Calculated properties

amorphous oxide with a metal composition of In:Ga:Zn = 10:1:1, O atom (of those within 4 Å) whose 1s level changes most at an O vacancy (charge 0)
functional: LAK ΔSCF on r²SCAN geometries
remark: not checked against measurements; a learned potential made the glass; some sites may ionize in a larger cell; some sites aren't minima in HSE06; some sites include a lasting rearrangement of the glass
ΔEB(O 1s) relative to the O average in the defect-free film (mean of the 8 sites coordinated to 4 In): -0.05 eV

(001)Si/Al2O3 structure, O atom (bonded to 3 Al at 1.79 to 1.93 Å; 2.5 Å from the defect's centre; 4.6 Å into the amorphous Al2O3 from the interface) at an O vacancy (charge 0; 4.3 Å into the amorphous Al2O3 from the interface) in a stack
functional: HSE06 ΔSCF
remark: atoms' shifts narrowly missed their lab check; one small model of the interface
O 1s CLS vs. mean BE inside defect-free a-Al2O3: -0.43 eV

layer of SiO2 on top of Si3N4, O atom (bonded to 2 Si at 1.61 to 1.62 Å with an angle of 130°; 4.6 Å from the defect's centre; 1.6 Å into the amorphous SiO2 from the interface) at an O vacancy (charge 0; 0.2 Å into the amorphous SiO2 from the interface) in a stack
functional: r²SCAN ΔSCF on HSE06 geometries
remark: atoms' shifts narrowly missed their lab check; one small model of the interface
O 1s core-level shift relative to the same atom in the defect-free structure: -0.07 eV

alpha-gallium nitride, lithium-oxygen pair (Li_{Ga}–O_{N}), charge -1, atom: O with 3 Ga at 1.94 to 1.95 Å and 1 Li at 2.12 Å, part of the defect
functional: PBEsol ΔSCF on r²SCAN geometries
remark: such values missed their lab check
O 1s core-level binding energy shift relative to substitutional O on the N site in charge state +1: -1.23 eV